{"formula": "HfZr3SeTe7", "sg": "Pm", "xc": "SOGGA", "N(E) within ~0.4 eV of E_F [states/eV per atom]": 0.302}